Computed values

PBEsol+U run on CdZnSn4O10 (space group Amm2), fixed MgZnSn4O10 cell (remark: doubtful) finished: hole effective mass (harmonic mean over directions) = 1.178 m_e
DFT-PBE run on ZnSiO3 (space group R32), +2% biaxial strain in the (0001) plane (remark: doubtful) finished: hole effective mass (harmonic mean over directions) = 2.314 m_e
DFT (LDA) run on Al4TeSeS2 (space group P3m1), +1% axial strain in the [11-20] direction (remark: doubtful: the gap is so narrow that the bands may be inverted) finished: hole effective mass (harmonic mean over directions) = 0.302 m_e
GFN1-xTB (tight binding) run on WSSe (space group P3m1), -1.5% axial strain in the [11-20] direction (remark: doubtful) finished: hole effective mass (harmonic mean over directions) = 0.909 m_e
r2SCAN+rVV10 run on SnGe2N4 (space group Imma), ε_biax = +2% in the (001) plane finished: hole effective mass (harmonic mean over directions) = 0.704 m_e, elastic strain energy = 10.03 meV atom⁻¹, mean in-plane stress (negative in compression) = 7.075 GPa
DFT-PBEsol run on CsBiF4 (space group R-3m), 3 GPa finished: hole effective mass (harmonic mean over directions) = 1.703 m_e
mBJ run on MgCdZn4O6 (space group P3m1), +1.5% axial strain in the [1-100] direction finished: hole effective mass (harmonic mean over directions) = 1.396 m_e
DFT (LDA) run on Al3PAs2 (space group Imm2), +2% axial strain in the [010] direction finished: hole effective mass (harmonic mean over directions) = 0.269 m_e, elastic strain energy = 3.076 meV atom⁻¹, uniaxial normal stress (compression negative) = 2.273 GPa